First-principles data

HSE gives rhombohedral Ca4HIN2 (R-3m) a Debye temperature Θ_D from the average sound velocity of 406.4 K.

SevenNet-0+D3(BJ) (machine-learned potential) gives Ga4PAsSb2 (Pmm2) a Debye temperature Θ_D from the average sound velocity of 214.8 K.

GGA-PBEsol gives TaVIn (Imma) a Debye temperature Θ_D from the average sound velocity of 333.9 K.

GGA-PBEsol predicts that orthorhombic Hg2MgSe5Zn2 (Imm2) has a Debye temperature Θ_D from the average sound velocity of 196.8 K.

GGA-PBEsol gives triclinic MgO8P4 (P-1) a Debye temperature Θ_D from the average sound velocity of 431.8 K.

GGA-PBEsol predicts that rhombohedral LaNPZn (R3m) has a Debye temperature Θ_D from the average sound velocity of 280.5 K.

PET-OMat-S (machine-learned potential) gives orthorhombic MoTa5 (Cmmm) a Debye temperature Θ_D from the average sound velocity of 202.8 K.

GGA-PBEsol gives tetragonal GaRu2V (P4/mmm) a Debye temperature Θ_D from the average sound velocity of 459.7 K.

GGA-PBEsol predicts that orthorhombic Cd5Mg2Te7 (Imm2) has a Debye temperature Θ_D from the average sound velocity of 164.3 K.

GGA-PBEsol gives rhombohedral CaPbS2 (R-3m) a Debye temperature Θ_D from the average sound velocity of 292.3 K.

DFT-LDA gives trigonal CsI3Na2 (P-3m1) a Debye temperature Θ_D from the average sound velocity of 143.8 K.

GAM gives MgZnSi (F-43m) a Debye temperature Θ_D from the average sound velocity of 364.9 K.

r²SCAN predicts that hexagonal AgSiY (P-6m2) has a Debye temperature Θ_D from the average sound velocity of 319.6 K.

GGA-PBEsol gives rhombohedral CaSe2Y (R-3m) a Debye temperature Θ_D from the average sound velocity of 331.5 K.

HSE gives tetragonal GaHfNbTi (P4mm) a Debye temperature Θ_D from the average sound velocity of 264.9 K.

GGA-PBEsol predicts that orthorhombic Al4CuPtTa4 (Amm2) has a Debye temperature Θ_D from the average sound velocity of 332.4 K.

GGA-PBEsol gives cubic CoGaGeRu (F-43m) a Debye temperature Θ_D from the average sound velocity of 337.2 K.

GGA-PBEsol gives InAlSe2 (P-1) a Debye temperature Θ_D from the average sound velocity of 179.6 K.

GGA-PBEsol gives Mo2InC (R3m) a Debye temperature Θ_D from the average sound velocity of 449.8 K.

HSE12s predicts that Cd3MnSe4 (R3m) (remark: not the ground state) has a Debye temperature Θ_D from the average sound velocity of 197.1 K.

GGA-PBEsol gives tetragonal InMgPt2 (I4/mmm) a Debye temperature Θ_D from the average sound velocity of 284.4 K.

GGA-PBEsol predicts that trigonal BBrO3Pb2 (P321) has a Debye temperature Θ_D from the average sound velocity of 186.8 K.

HSE gives trigonal O9Sn2Sr3Ti (P-3m1) a Debye temperature Θ_D from the average sound velocity of 590.5 K.

SG4 gives trigonal Li2RbSb2Sc (P-3m1) a Debye temperature Θ_D from the average sound velocity of 245.1 K.